DFT results

The etch step (*Si)SiCl3 + HF(g) + H2O(g) → *SiH + H2O(g) + SiCl3F(g) (HF breaking the last Si-Si back bond, with H2O as the proton's relay) on Si(111) terminated with one H per outermost Si atom (surface unit cell of 1.15 nm²) was studied in ωB97M-V//r²SCAN+rVV10 (remark: r2SCAN+rVV10 missed its lab check on barriers; a higher saddle may lie on the way; the saddle covers only a later part of the step), where its barrier height measured from the adsorbed state equals 2.16 eV and its energy of the transition state relative to the isolated reactants equals 1.43 eV.
Within optB88-vdW//r²SCAN+rVV10, the reaction O-H* + SiH3(NSi2H6) → O-SiH2(NSi2H6)* + H2 on model SiOCH: methylated a-SiO₂, 2.8 Si-CH₃ nm⁻², 1.4 OH nm⁻² (1.45 nm² surface unit cell) (remark: r2SCAN+rVV10 missed its lab check on barriers; one patch of a glass that a learned potential made; the slab may have a lower form) is found to have a barrier height measured from the adsorbed state of 1.55 eV and an apparent barrier (transition state vs. separated reactants) of 0.77 eV.